Calculated properties

Compound & Symmetry & System & Functional & Result \\
\hline
As1 Rb3 & P6$_3$/mmc & germanium dopant on an arsenic site, 1 in every 6 substituted & r2SCAN & substitution energy E$_{sub}$ 2.25 eV \\
rock salt LiCl & Fm$\bar{3}$m & (110) surface plane, 3.6 Å slab & r2SCAN & EA 1.36 eV \\